DFT results

hydrogen-terminated silicon (110) with one hydrogen atom on each outermost silicon atom, surface Si atom (bonded to 3 Si, and to F of the adsorbate; level with the adsorbate-free surface's top heavy atom; one of 2 alike) beside reacted XeF2 (split into Xe (with no bond to the surface) and 2 × F (on Si)), adsorbed at a surface density of 0.80 × 10¹⁴ per cm² by PBEsol ΔSCF on r²SCAN+rVV10 geometries (remark: its lab check passed, but had no case like this; other products may be lower) => binding energy Eb of the silicon 2p3/2 level with respect to the vacuum level of the surface without adsorbates (calibrated to one measured line) 105.04 eV, Si 2p3/2 binding energy shift relative to the substrate peak 1.01 eV
amorphous SiO2 surface with OH at an areal density of 4.1 nm⁻², Si atom (in Cl5Si2; bonded to 3 Cl and Si) of the adsorbed product of the step O-H* + Si2Cl6 → O-Si(SiCl3)Cl2* + HCl (SiCl3 = trichlorosilyl), adsorbed at a surface density of 0.69 × 10¹⁴ per cm² by PBEsol ΔSCF on r²SCAN+rVV10 geometries (remark: its lab check passed, but had no case like this; one small patch, and a learned potential made the glass; the surface is metastable, as it has a lower form; the product may have lower forms) => binding energy Eb of the silicon 2p3/2 level with respect to the vacuum level of the surface without adsorbates (calibrated to one measured line) 108.49 eV, Si 2p3/2 binding energy shift relative to the substrate peak -0.10 eV